First-principles data

[r2SCAN] hexagonal CsHf12N15 [P-62m]: formation enthalpy = -1.7 eV atom⁻¹
[r2SCAN+rVV10] monoclinic SrCaI4 [P2/c]: formation enthalpy = -1.9 eV atom⁻¹
[PBEsol] LaY3N4 [P4/nmm]: formation enthalpy = -1.7 eV atom⁻¹
[r2SCAN] cubic MnRuGa2 [Fm-3m]: formation enthalpy = -0.3 eV atom⁻¹